Calculated properties

When Al6WTaTi4 (C2/m) is calculated with AM05, the N(E) within ~0.4 eV of E_F is 0.682 states/eV per atom and the energy of mixing ΔE_mix (reference states: Ti2TaAl3 and Ti2WAl3, both in space group Cmmm) is 8.913 meV per atom.

We ran r²SCAN on ordered Hf0.5Zr0.5B2 (Pmmm) (1/1 SL) and found that its N(E) within ~0.4 eV of E_F is 0.094 states/eV per atom, its directionally averaged bare plasma frequency is 4.680 eV and its bulk resistivity × MFP, directional mean is 22.17 10⁻¹⁶ Ω m².

We ran r²SCAN on VW3 (Fm-3m) and found that its N(E) within ~0.4 eV of E_F is 0.425 states/eV per atom and its max. Γ phonon freq. (computed cell) is 290.9 cm⁻¹.

When Al6AgCuNi4 (C2/m) (in the Ti4CuAgAl6 lattice) is calculated with r²SCAN, the N(E) within ~0.4 eV of E_F is 0.438 states/eV per atom.

When VZrO4 (Pc) is calculated with GGA-PBEsol, the N(E) within ~0.4 eV of E_F is 0.345 states/eV per atom, the spin polarization P close to the Fermi level is 93.80 % and the maximum local spin moment is 0.812 μ_B.

We ran r2SCAN+SOC on ScFe2VN (P4/mmm) and found that its N(E) within ~0.4 eV of E_F is 0.698 states/eV per atom, its maximum local spin moment is 2.274 μ_B and its largest single-atom μ_orb (magnitude) is 0.041 μ_B.

We ran optB88-vdW on In3Al3AsN4Sb (Cm) (remark: doubtful) and found that its N(E) within ~0.4 eV of E_F is 0.210 states/eV per atom.

We ran MS2 on AuAl (P-3m1) (2/2 SL) and found that its N(E) within ~0.4 eV of E_F is 0.359 states/eV per atom.

When GeSn2Si (Cm) is calculated with SOGGA, the N(E) within ~0.4 eV of E_F is 0.123 states/eV per atom and the energy of mixing ΔE_mix (reference states: GeSi3 and GeSn3, both in space group Cmme) is 65.73 meV per atom.

When YNi2GeSb (Fmm2) is calculated with DFT-LDA, the N(E) within ~0.4 eV of E_F is 0.538 states/eV per atom.

When Fe2P-type Pt2Ge is calculated with GGA-PBEsol, the N(E) within ~0.4 eV of E_F is 0.234 states/eV per atom.

We ran optPBE-vdW on AgNiO2 (P2/m) and found that its N(E) within ~0.4 eV of E_F is 0.496 states/eV per atom.

When Ga7NSb6 (R3m) is calculated with r2SCAN+SOC, the N(E) within ~0.4 eV of E_F is 0.110 states/eV per atom.

When Sc2ZnCdSn2 (Amm2) is calculated with r²SCAN, the N(E) within ~0.4 eV of E_F is 0.414 states/eV per atom and the max. Γ phonon freq. (computed cell) is 216.1 cm⁻¹.

We ran BEEF-vdW on Ba3CaP4As4 (Cm) and found that its N(E) within ~0.4 eV of E_F is 0.250 states/eV per atom and its energy of mixing ΔE_mix (reference states: BaPAs and CaPAs, both in space group P21/m) is 22.78 meV per atom.

We ran GGA-PBEsol on ZrTi5Sn2 (I4/mmm) and found that its N(E) within ~0.4 eV of E_F is 1.369 states/eV per atom, its Voigt–Reuss–Hill shear modulus is 42.01 GPa, its Hill-averaged Young's modulus is 112.8 GPa, its max. Γ phonon freq. (computed cell) is 268.9 cm⁻¹, its Poisson's ratio (Voigt–Reuss–Hill average) is 0.342 and its aggregate compressional wave velocity V_P is 5.175 km/s.

When NbTa4MoC6 (P3m1) is calculated with rMS-RPBEl, the N(E) within ~0.4 eV of E_F is 0.375 states/eV per atom.

When Rh4As4Te3S (Cm) is calculated with vdW-DF-cx, the N(E) within ~0.4 eV of E_F is 0.175 states/eV per atom.

We ran PBEsol+D3 on GaIn2BSb3P (Pmm2) and found that its N(E) within ~0.4 eV of E_F is 0.071 states/eV per atom.

When CdNSe3 (R-3) is calculated with vdW-DF-cx, the N(E) within ~0.4 eV of E_F is 0.196 states/eV per atom.

When Ba4Mg2CuAuSn4 (Imm2) is calculated with HSE, the N(E) within ~0.4 eV of E_F is 0.602 states/eV per atom.

When Ga2Nb3TaB2 (Cm) is calculated with GGA-PBEsol, the N(E) within ~0.4 eV of E_F is 0.363 states/eV per atom, the Voigt–Reuss–Hill shear modulus is 104.4 GPa, the Hill-averaged Young's modulus is 260.6 GPa, the max. Γ phonon freq. (computed cell) is 704.5 cm⁻¹, the energy of mixing ΔE_mix (reference states: Ta2GaB and Nb2GaB, both in space group R3m) is 1.588 meV per atom and the Poisson's ratio (Voigt–Reuss–Hill average) is 0.247.

When CuSe (C2/m) is calculated with r2SCAN+rVV10, the N(E) within ~0.4 eV of E_F is 0.389 states/eV per atom and the max. Γ phonon freq. (computed cell) is 250.4 cm⁻¹.

We ran HSEsol on Ga2Ni5Fe (I4/mmm) (remark: doubtful: it relaxed to a cell whose proportions differ from the given one's by over 8%) and found that its N(E) within ~0.4 eV of E_F is 0.270 states/eV per atom, its spin polarization P close to the Fermi level is -15.22 %, its maximum local spin moment is 3.260 μ_B and its energy of mixing ΔE_mix (reference states: Fe3Ga and Ni3Ga, both in space group Pm-3m) is -11.43 meV per atom.